DFT results

Task: estimate the DFT-r2SCAN result for the (0001) surface of Ba4RhPt3 [P-3m1].
Answer: work function 2.72 eV

Q: What does GW (G0W0 from r²SCAN) give for Cs2Al2O9P2 [P-1]?
A: The calculated band gap is 8.57 eV.

Q: What does VASP (PBE) give for ⅓ H + ⅓ I + ⅓ OH on Si(111) at −2% strain?
A: The grafting energy is -0.406 eV per site, the ionisation potential is 4.78 eV and the electron affinity is 4.42 eV.

Q: What does our DFT code (PBE) give for the anion-first AlIn3P4-on-AlGa3As2Sb2 heterostructure containing Zn–Se pairs at a strain of −0.5% (remark: positive if it keeps its carrier in the second material)?
A: The conduction band offset is -0.272 eV.